Within DFT (r2SCAN), Fe5Ni7 (3 1 -2) (C2/m, no. 12) (top layer Fe5Ni7, then Fe5Ni7) is found to have a directionally averaged tensile surface stress of 2.2 N/m.

hexagonal antiperovskite Ba3SbN (10-10) (P63/mmc, no. 194) (top layer Sb, then Ba) was studied in r2SCAN+rVV10, where its directionally averaged tensile surface stress equals 0.2 N/m.

MnNi4 (1 2 1) (I4/m, no. 87) (top layer MnNi4, then MnNi4) was studied in DFT (r2SCAN), where its directionally averaged tensile surface stress equals 2.0 N/m.

Within DFT (r2SCAN), CuGa3As2Se2 (1 1 4) (P-4m2, no. 115) (top layer CuGa3As2Se2, then CuGa3As2Se2) is found to have a directionally averaged tensile surface stress of 0.5 N/m.